DFT results

Nb6V3Ni3C2 (space group Imm2) was studied in r²SCAN, where its ρλ product along the least favorable axis equals 56.7 ×10⁻¹⁶ Ω m².